{"compound": "Cl-doped amorphous Ga-Zn-O (one Cl_O, Ga:Zn = 2:1)", "system": "at an O site originally bonded to Ga at 1.83 Å, Ga at 1.84 Å, Zn at 2.02 Å", "method": "HISS", "remark": "a learned potential made the glass; not checked against measurements; one site in one model; includes a lasting rearrangement of the glass", "ΔE for filling V_O with ½Cl₂ (q = 0 → +1, EF = E_CBM, negative if favorable) [eV]": -1.54, "ΔE for filling V_O with ½Cl₂ (q = +2 → +1, EF = E_CBM, negative if favorable) [eV]": -3.71}